Simulation summary

formula & symmetry & case & method & remark & lattice thermal conductivity at 300 K with defect scattering from force-constant changes only [W/m-K] \\
\hline
3C-SiC & #216 & substitutional vanadium on the Si site, charge state +1, free-carrier scattering neglected, defect concentration 1 × 10²⁰ cm⁻³ & PBEsol (partly with r²SCAN force constants) + T-matrix and Boltzmann transport & the same calculation in r2SCAN missed its lab check on dopants that give free carriers; the defect's scattering is probably a little low; may not be converged in the phonon mesh; from a small supercell, whose images affect the defect strongly & 339 \\